DFT results

Al(111) (clean surface), O atom (in C6O5W; bonded to C; one of 5 alike) of reacted W(CO)6 (split into C6O5W (on Al) and O (on Al)), adsorbate coverage of 0.91 per nm²
functional: r²SCAN+rVV10
remark: other products may be lower
d_O-C: 1.15 Å
vertical position with respect to the top non-H surface atom prior to adsorption: 3.4 Å

Ce-substituted ZnO (P63mc, Zn-site dopant fraction 2.08%, dopant density 8.8×10²⁰ cm⁻³), q = 0 dopants in a periodic supercell, undoped-host r2SCAN lattice parameters, site symmetry C_s, scalar-relativistic
functional: r²SCAN
remark: not checked against measurements; another form is close in energy, and other methods may prefer it; the relaxation didn't fully converge; one dopant per cell can't show mixed charge states
n/N_D: 1

α-quartz SiO2 in No. 154, complex of an interstitial K atom and C replacing Si, charge 0, spin 1/2, about C1 symmetry, nucleus: Si with 4 O at 1.59 to 1.64 Å, 2.74 Å from the atom with the most spin
functional: PBEsol on HSE06 geometries
Voronoi spin population of the atom: 0.005 electrons

amorphous Ta72Al18C10, melt-quenched, atoms at rest
functional: r²SCAN + Kubo-Greenwood on PBEsol geometries
remark: this method missed its lab check on glasses; a learned potential made the glass
residual resistivity ρ_0: 168 micro-ohm cm